Calculated properties

Formula & Case & Functional & Isotropic hyperfine coupling constant for ⁹Be [MHz] & Dipolar hyperfine coupling constant T of ⁹Be (A∥ = a_iso + 2T) [MHz] & Quadrupole interaction constant eQV_zz/h for ⁹Be [MHz] & net unpaired spin inside the atomic Voronoi polyhedron [electrons] \\
\hline
4H-silicon carbide & Be_C defect, 4H polytype, charge +3, spin 1/2, on the quasi-cubic site of C, about C1 symmetry, nucleus: Be with 3 C at 1.83 to 1.84 Å and 6 Si at 2.24 to 2.37 Å, part of the defect, 3.9 Å from the atom with the most spin & PBEsol on HSE06 geometries & -10.2 & -1.50 & -0.23 & 0.095 \\